DFT results

monoclinic zirconium dioxide (P21/c), Cl–O defect pair (Cl_O–O_i), charge -2, spin 1/2, on the O site with 3 Zr at a mean 2.09 Å, about C1 symmetry by DD-PBE0 on HSE06 geometries => spin population summed over all Cl atoms 0.01 electrons, spin population summed over all O atoms 0.28 electrons, spin population summed over all Zr atoms 0.71 electrons